crystal, symmetry, system, method, remark, result
"bare Cu(111) versus methylated amorphous SiO2 (a model of SiOCH), with 2.8 Si-CH3 and 1.4 OH per nm²", -, "initial uptake of isopropoxodimethylaluminium with no inhibitor, precursor at 10 Pa", transition-state theory on r2SCAN+rVV10 (no better than guessing on published processes), "this method missed its lab check on sticking probabilities; first steps on ideal surfaces, not a film's selectivity; one patch of a glass that a learned potential made; the slab may have a lower form; this approach missed its lab check on selectivity; uptake on Cu(111) may be too high; uptake on SiOCH may be too high", log10 of the ratio of the uptake rate on Cu(111) to that on SiOCH at 150 °C 0.0; log10 of the ratio of the uptake rate on Cu(111) to that on SiOCH at 250 °C 0.0; log10 of the ratio of the uptake rate on Cu(111) to that on SiOCH at 350 °C 0.0
Si-terminated fluorite NiSi2(111) with one adsorbed Ru atom per cell, -, "cut with its top layer 0.78 Å above the next (Ni) layer, 151 Å² surface cell", r2SCAN + Boltzmann transport, this method missed its lab check on pure metals, "non-specularity 1 − p of electron scattering (0 if specular) 0.569; (ρ − ρ_bulk)·d per surface of a thick film 17.25 μΩ cm nm; effective diffuse-scattering area per defect 11.1 Å²; ρt (defective) − ρt (clean), scaled to an areal defect density of 1 nm⁻² 3.37 μΩ cm nm"
"InGaZnO4 (amorphous, low density, 5.53 g/cm³)", -, "In atom (with a share of the trapped electrons; neighbours O at 2.15, 2.17, 2.18 and 2.52 Å; nearest metal In at 2.77 Å; 2.07 Å from the defect) at an O vacancy holding one H (charge -1; as H on metal; the missing O was bonded to 2 In and 1 Ga; nearest metals In at 1.4 Å, In at 2.1 Å, Ga at 2.7 Å, Ga at 3.2 Å and Zn at 3.2 Å)", r2SCAN, "such values missed their lab check, which had only other elements; a learned potential made the glass; it may ionize in a larger cell; metals trap two of the electrons, and in HSE06 such forms are almost never as stable as charge +1", indium-115 quadrupolar coupling C_Q -316 MHz; quadrupolar asymmetry 0.48
hexagonal Ru (ruthenium), "P6_3/mmc, No. 194", "suspended (0001)-oriented film, 0.64 nm in thickness,, 3 layers of atoms, upper face decorated with ordered chlorine adatoms at an areal density of 7.9 nm⁻²", RPBE on rescaled r2SCAN geometries, -, electronic density of states D(EF) per atom of the conducting material 0.850 states/(eV atom)
[ScF2(H2O)4]+ in water, -, "oct., spin mult. 1", ωB97M-V/SMD//B3LYP-D4 with no outer waters, -, IAO-derived charge on the scandium atom 1.50 e; average IAO charge per F ligand -0.61 e; average H2O ligand charge (IAO) 0.18 e; most positive H atomic charge (IAO) 0.444 e
magnesium–calcium neutral-atom pair in isolation, -, "lowest-energy state found, μ > 0 for Ca(δ+) polarity", scalar-relativistic r2SCAN, -, electric dipole moment μ(r = 1.5 Å) 4.81 D; electric dipole moment μ(r = 1.6 Å) 4.96 D; electric dipole moment μ(r = 1.8 Å) 5.23 D; electric dipole moment μ(r = 2 Å) 5.52 D; electric dipole moment μ(r = 2.2 Å) 0.80 D; electric dipole moment μ(r = 2.4 Å) 1.36 D
atomic Cl adsorbed on bare Cu(100), -, coverage 0.99 per nm², RPA@PBEsol//r2SCAN+rVV10, not checked against measurements, adsorption energy E_ads (negative = exothermic) -3.27 eV
dissociation of CrOBr2 into CrOBr and Br in the gas phase, -, -, PBE0-D3(BJ)//ωB97X-D3(BJ), not checked against measurements, bond dissociation energy at 0 K 2.99 eV
β-gallium(III) oxide, "C2/m, No. 12", "(H_{i}–H_{i}) defect complex, charge state 0, Cs symmetry", r2SCAN, the structure may be metastable in r2SCAN, bond length r(H–H) in the defect center 0.736 Å; net spin magnetic moment 0 μB
amorphous Hf2Si2O5N2, -, "reaction Hf-O + H2O → Hf-OH + H-O of one molecule with one Hf-O bond, at one 2.11 Å bond picked as typical, with the attacked Hf bonded to 4 O and 2 N, and the leaving O to 1 Si and 2 Hf at angles of 97° and 100° to the bond", r2SCAN+rVV10, "barely checked against measurements; a learned potential made the glass; other bonds change too; probably about 0.2 eV too low, to judge by coupled cluster on molecules; the search is unsure in glasses with a metal; includes the molecule's move from another atom, where it may react more easily; the attacked bond doesn't fully break; a higher saddle may lie on the way", activation energy relative to the molecule's lowest-energy state next to the bond 1.77 eV
w-aluminum nitride, -, "Fe_{i} defect, q = +1, 3 unpaired spins", r2SCAN + T-matrix, not checked against measurements; the defect's scattering is probably a little low; a weak resonance can come from the cell's size; leaves out scattering by the defect's spin or reorientation, resonance frequency for phonon scattering 4.9 THz
gaseous Ga(EtCp)Me, -, name: (ethylcyclopentadienyl)(methyl)gallium, binary-encounter-Bethe (BEB) theory on Hartree-Fock orbitals with an ωB97M-V threshold, not checked against measurements, total electron-impact ionization cross section at 50 eV 21.2 Å²; total electron-impact ionization cross section at 70 eV 22.3 Å²; total electron-impact ionization cross section at 100 eV 21.6 Å²; total electron-impact ionization cross section at 200 eV 17.1 Å²; total electron-impact ionization cross section at 500 eV 10.2 Å²; total electron-impact ionization cross section at 1000 eV 6.24 Å²